At the HSE12s level, a freestanding sheet of orthorhombic WSSe (Pmma) (2 layers) shows an ionization potential of 5.52 eV.

At the BLYP level, the (11-20) face of rhombohedral KNCO (R3m) (8.3 Å film) shows an ionization potential of 5.37 eV.

At the r²SCAN level, the (11-20) face of trigonal Li2SrSe2 (P-3m1) (10.7 Å film) shows an ionization potential of 5.00 eV.

According to r²SCAN, the (001) face of monoclinic LiFeSn2O6 (C2/c) (5.5 Å film) (remark: not the ground state) has an ionization potential of 6.65 eV.

According to HSE06, the (100) face of tetragonal Ag2AlBO4 (I-4) (12.0 Å film) has an ionization potential of 6.02 eV.

According to WC, the (111) face of cubic lithium hexahydridoplatinate(IV) (Fm-3m) (15.3 Å film) has an ionization potential of 6.31 eV.

At the optB88-vdW level, the (010) face of monoclinic LiSeAsS (Cm) (13.2 Å film) shows an ionization potential of 5.26 eV.

At the GGA-PBEsol level, the (0001) face of rhombohedral magnesium orthovanadate (R-3m) (9.1 Å film) shows an ionization potential of 7.08 eV.

At the LDA level, tellurium replacing sulfur (Te_{S}) (next to 1 Sb) in a sheet of SbS2 (1 in 20) (remark: doubtful: the cells may differ in a second way, such as a distortion that only some of them made, so their differences needn't come from the stated change) shows an ionization potential of 5.14 eV.

According to HSE06, a neutral fluorine monovacancy (V_{F}) in a sheet of copper(III) fluoride (32-atom cell) (remark: doubtful) has an ionization potential of 9.91 eV.

According to GGA-PBEsol, the (110) face of tetragonal magnesium tin nitride (I-42d) (6.8 Å film) has an ionization potential of 5.20 eV.

At the revTPSS level, the (110) face of orthorhombic La2STe2 (Cmc21) (8.7 Å film) shows an ionization potential of 4.94 eV.